Simulation summary

clean Co(0001) surface, HfCl4 adsorbed on a full inhibitor layer of butanethiol (bound by BuSH → C4H9S* + ½ H2; 6.1 per nm²), less one molecule per cell,, 1.47 nm² supercell, gas pressure 10 Pa; transition-state theory on optB88-vdW//r2SCAN+rVV10 (remark: not checked against measurements; with estimated vibrations); lg θeq for molecular adsorption at 250 °C, with no reactions considered -7.8
clean Mo(110) surface, MoCl5 adsorbed on a full inhibitor layer of C6H6 (bound by C6H6 → C6H5* + ½ H2; 2.6 per nm²), less one molecule per cell,, 1.54 nm² supercell, gas pressure 10 Pa; transition-state theory on optB88-vdW//r2SCAN+rVV10 (remark: not checked against measurements; with estimated vibrations); lg θeq for molecular adsorption at 400 °C, with no reactions considered 0.0
clean W(110) surface, MoCl5 adsorbed on a full inhibitor layer of 1-hexyne (bound by BuCCH → C6H9* + ½ H2; 5.4 per nm²), 1.48 nm² supercell, gas pressure 10 Pa; transition-state theory on r2SCAN+rVV10 (remark: not checked against measurements; the adsorbed precursor is ionized, so this holds only at about one per cell; with estimated vibrations); lg θeq for molecular adsorption at 400 °C, with no reactions considered -4.7
methylated a-SiO2 representing SiOCH, with surface densities of 2.8 nm⁻² for Si-CH3 and 1.4 nm⁻² for OH, MoO2Cl2 adsorbed on a full inhibitor layer of bis(dimethylamino)dimethylsilane (bound by SiMe2(NMe2)2 + H* → SiC4H12N* + C2H7N; 0.7 per nm²), 1.45 nm² supercell, gas pressure 10 Pa; transition-state theory on r2SCAN+rVV10 (remark: not checked against measurements; one patch of a glass that a learned potential made; the slab may have a lower form; with estimated vibrations); lg θeq for molecular adsorption at 400 °C, with no reactions considered -9.6
β-Si3N4(0001) with 6.0 OH/nm² and 6.0 NH/nm², tricarbonyl(trimethylenemethane)ruthenium adsorbed on a full inhibitor layer of bis(dimethylamino)dimethylsilane (bound by SiMe2(NMe2)2 + H* → SiC4H12N* + C2H7N; 2.0 per nm²), 1.50 nm² supercell, gas pressure 10 Pa; transition-state theory on ωB97M-V//r2SCAN+rVV10 (remark: not checked against measurements; the slab has a lower form; with estimated vibrations); lg θeq for molecular adsorption at 250 °C, with no reactions considered -10.5
a-TiO2 (4.1 OH/nm²), MoO2Cl2 adsorbed on a full inhibitor layer of acetylacetone (enol) (bound by Hacac + OH* → C5H7O2* + H2O; 2.0 per nm²), less one molecule per cell,, 1.46 nm² supercell, gas pressure 10 Pa; transition-state theory on rev-vdW-DF2//r2SCAN+rVV10 (remark: not checked against measurements; a better pose may have been missed; one patch of a glass that a learned potential made; with estimated vibrations); lg θeq for molecular adsorption at 400 °C, with no reactions considered -6.4
bare a-HfO2, aniline adsorbed, 1.19 nm² supercell, gas pressure 10 Pa; transition-state theory on ωB97M-V//r2SCAN+rVV10 (remark: not checked against measurements; one patch of a glass that a learned potential made); lg θeq for molecular adsorption at 250 °C, with no reactions considered 0.0
clean Ru(0001) surface, MoCl5 adsorbed on a full inhibitor layer of 3-hexyne (bound by hexyne → C6H9* + ½ H2; 3.2 per nm²), less one molecule per cell,, 1.57 nm² supercell, gas pressure 10 Pa; transition-state theory on r2SCAN+rVV10 (remark: not checked against measurements; with estimated vibrations); lg θeq for molecular adsorption at 400 °C, with no reactions considered 0.0
H-passivated Si(100)-2×1 with each dimer atom bonded to one H, ethanol adsorbed, 1.18 nm² supercell, gas pressure 10 Pa; transition-state theory on HSE06-D3(BJ)//r2SCAN+rVV10 (remark: not checked against measurements); lg θeq for molecular adsorption at 250 °C, with no reactions considered -8.7
amorphous Ta2O5 with 4.7 OH per nm², carrying the product of O-H* + Ru(dmbd)(CO)3 → O-Ru(CO)3(dmbd·H)*, H2 adsorbed, 1.27 nm² supercell, gas pressure 10 Pa; transition-state theory on optB88-vdW//r2SCAN+rVV10 (remark: not checked against measurements; one patch of a glass that a learned potential made; the precursor's own reaction is doubtful; the slab has a lower form); lg θeq for molecular adsorption at 250 °C, with no reactions considered -6.8
clean Cu(111) surface, H2 adsorbed on a full inhibitor layer of 2,2,6,6-tetramethyl-3,5-heptanedione (enol) (bound by Hthd → C11H19O2* + ½ H2; 1.3 per nm²), 1.48 nm² supercell, gas pressure 10 Pa; transition-state theory on rev-vdW-DF2//r2SCAN+rVV10 (remark: r2SCAN+rVV10 missed its lab check on layers' densities and losses); lg θeq for molecular adsorption at 250 °C, with no reactions considered -9.2
hydroxylated monoclinic ZrO2(-111), with 4.5 bridging OH per nm², carrying the product of O-H* + Ru(tmm)(CO)3 → O-Ru(CO)3(tmm·H)*, H2 adsorbed, 1.33 nm² supercell, gas pressure 10 Pa; transition-state theory on ωB97M-V//r2SCAN+rVV10 (remark: not checked against measurements); lg θeq for molecular adsorption at 250 °C, with no reactions considered -8.1
disordered RuO2 adlayer on Ru(0001) with surface OH coverage of 3.8 per nm² (model of native RuOx on Ru), tricarbonyl(trimethylenemethane)ruthenium adsorbed on a full inhibitor layer of (dimethylamino)trimethylsilane (bound by SiMe3(NMe2) + H* → SiC3H9* + C2H7N; 2.5 per nm²), less one molecule per cell,, 1.57 nm² supercell, gas pressure 10 Pa; transition-state theory on r2SCAN+rVV10 (remark: not checked against measurements; one patch of a glass that a learned potential made; with estimated vibrations); lg θeq for molecular adsorption at 250 °C, with no reactions considered -7.3
a-Al2O3 (7.2 OH/nm²), MoCl5 adsorbed on a full inhibitor layer of butylsilane (bound by SiH3(nBu) + H* → SiC4H11* + H2; 2.7 per nm²), less one molecule per cell,, 1.11 nm² supercell, gas pressure 10 Pa; transition-state theory on optB88-vdW//r2SCAN+rVV10 (remark: not checked against measurements; one patch of a glass that a learned potential made; the slab has a lower form; with estimated vibrations); lg θeq for molecular adsorption at 400 °C, with no reactions considered -4.5
TiN (100), bare, tricarbonyl(trimethylenemethane)ruthenium adsorbed on a full inhibitor layer of butylphosphonic acid (bound by BuPO3H2 → PC4H10O3* + ½ H2; 5.6 per nm²), less one molecule per cell,, 1.78 nm² supercell, gas pressure 10 Pa; transition-state theory on rev-vdW-DF2//r2SCAN+rVV10 (remark: not checked against measurements; with estimated vibrations); lg θeq for molecular adsorption at 250 °C, with no reactions considered -10.2
a-InGaZnO4 (6.9 OH/nm²), tricarbonyl(trimethylenemethane)ruthenium adsorbed on a full inhibitor layer of (dimethylamino)trimethylsilane (bound by SiMe3(NMe2) + H* → SiC3H9* + C2H7N; 3.4 per nm²), less one molecule per cell,, 1.16 nm² supercell, gas pressure 10 Pa; transition-state theory on r2SCAN+rVV10 (remark: not checked against measurements; one patch of a glass that a learned potential made; the slab has a lower form; with estimated vibrations); lg θeq for molecular adsorption at 250 °C, with no reactions considered -8.6
wurtzite CoO(0001) with 5.7 bridging OH per nm² (a model of native cobalt oxide), bis(ethylcyclopentadienyl)ruthenium adsorbed on a full inhibitor layer of acetic acid (bound by AcOH + OH* → C2H3O2* + H2O; 5.7 per nm²), 1.40 nm² supercell, gas pressure 10 Pa; transition-state theory on HSE06-D3(BJ)//r2SCAN+rVV10 (remark: not checked against measurements; with estimated vibrations); lg θeq for molecular adsorption at 250 °C, with no reactions considered -9.0